Computed values

[r2SCAN+rVV10] glassy TiSi2O6, one Xe atom, at one cell's bottleneck, in a ring of 4 Ti, 4 Si and 8 O atoms, centred 1.49 Å from the nearest atom of the undisturbed glass, closest contact Xe to O 2.76 Å (remark: not checked against measurements; a learned potential made the glass; bonds of the glass change): permeation activation energy EP (maximum along the most favorable pathway through the glass, measured from the free gas) = 2.90 eV, zero-point energy correction to the permeation barrier = 0.02 eV